Simulation summary

Pd5Ni4 (Immm)
functional: SevenNet-0 (machine-learned potential)
remark: without LO-TO splitting
top zone-centre optical mode: 215 cm^-1

Sr2LaMn2O7 (I4mm), spins alternating (110) planes
functional: HSE
total magnetic moment per atom: 0.00 μ_B/atom

TiPt₂Se₃Te₃ (P3m1)
functional: HSE06+D3(BJ)
calculated Eg: 0.00 eV

KScBi2O6 (R3)
functional: GGA-PBEsol
incompressibility: 107 GPa

TiNbN₂ (P4/mmm), ε_biax = +1.6% in the (001) plane, all other strains zero
functional: GGA-PBEsol
density of states within about 0.2 eV of the Fermi energy: 0.472 states/eV per atom
Fermi-surface average of vF: 7.805 10⁵ m/s
average of the two in-plane principal stresses (tension taken as positive): 11.76 GPa

Cs₂CuBiCl₆ (I4/mmm), lattice fixed to that of Cs₂CuAuCl₆
functional: r²SCAN
Hill shear modulus: 13.12 GPa
polycrystalline Young's modulus (Hill): 34.95 GPa
elastic stiffness coefficient c11: 71.78 GPa
elastic stiffness coefficient c12: 37.08 GPa
elastic stiffness coefficient c13: 23.23 GPa

magnesium nitride chloride (R3̄m)
functional: GGA-PBEsol
lowest Γ-point phonon frequency excluding acoustic modes (imaginary reported as negative): 91.58 cm^-1

Pd₂Ni (P3̄m1)
functional: PET-OMat-S (machine-learned potential)
formation enthalpy: 0.02 eV/atom

La₂TaPt₄Si₃ (P4̄m2)
functional: vdW-DF3-opt2
volume per atom: 18.9 Å^3/atom

niobium carbide (P6̄m2)
functional: BEEF-vdW
density of states within about 0.2 eV of the Fermi energy: 0.852 states/eV per atom
Fermi-surface average of vF: 3.508 10⁵ m/s

Ru₂RhAgAl₆ (Amm2)
functional: GGA-PBEsol
formation enthalpy: -0.58 eV/atom

Mo₄NbN₄ (I4/m)
functional: HSE12s
density of states within about 0.2 eV of the Fermi energy: 0.225 states/eV per atom

rutile-type PdF2 (P42/mnm), started as rutile
functional: PBEsol+DMFT
max. long-lived d moment (PM state): 1.854 Bohr magnetons
largest instantaneous d-shell magnetic moment: 1.894 Bohr magnetons

Pb5S2SeTe2 (I4mm), +3% biaxial strain in the (110) plane
functional: AK13
reciprocal of the direction-averaged inverse hole effective mass: 0.335 mₑ

GdCuO2 (P63/mmc)
functional: SevenNet-l3i5 (machine-learned potential)
lowest Γ-point phonon frequency excluding acoustic modes (imaginary reported as negative): 30.38 cm^-1

titanium monoselenide (Pnma), ε_biax = -3.6% in the (001) plane, all other strains zero
functional: r²SCAN
reflectance (589 nm): 46.99 %
n at 589 nm: 2.942
optical extinction coefficient at a wavelength of 589 nm: 2.581
n at 193 nm: 2.321
optical extinction coefficient at a wavelength of 193 nm: 2.149